According to RPBE, a (0001) slab of trigonal ZnAl2 (space group P-3m1, no. 164) has a RPBE adsorption energy of Cl of -0.53 eV.
At the RPBE level, a (10-14) slab of rhombohedral MgTaN2 (space group R-3m, no. 166) (slab: large) shows a RPBE adsorption energy of Cl of -1.55 eV, an energy of adsorption of OH (GGA-RPBE) of -1.03 eV and a RPBE-calculated ΔE_ads(Cl) − ΔE_ads(OH) of -0.52 eV.
According to RPBE, a (011) slab of monoclinic Ni4Si3B (space group Pm, no. 6) (slab: large) has a RPBE adsorption energy of Cl of -1.28 eV, an energy of adsorption of OH (GGA-RPBE) of -1.14 eV and a RPBE-calculated ΔE_ads(Cl) − ΔE_ads(OH) of -0.14 eV.
At the RPBE level, a (110) slab of orthorhombic MgAgAl (space group Cmcm, no. 63) shows a RPBE adsorption energy of Cl of -1.53 eV, an energy of adsorption of OH (GGA-RPBE) of -1.31 eV and a RPBE-calculated ΔE_ads(Cl) − ΔE_ads(OH) of -0.22 eV.